Calculated properties

Compound, System, Functional, Unit-cell parameter a [Å], b [Å], ⟨dNN⟩ [Å], Geometric thickness (center to center of the outermost atoms) [Å], Shortest Te–neighbor distance in the first coordination shell [Å], Maximum distance from Te to its first-shell neighbors [Å]
MoTe2, "sheet, +1.5% uniaxial strain along a shortest lattice vector", DFT (PBE), 3.540, 6.333, 2.761, 4.150, 2.721, 2.842